Calculated properties

## 4H-CSi, H interstitial, net spin 0 μB at charge +1 and 1 μB at charge 0
HISS results
remark: one charge is never the lowest (negative U); one vibration describes it poorly; from an extrapolated curve; such values missed their lab check
Huang Rhys factor (charge 0, from the geometry of charge +1): 21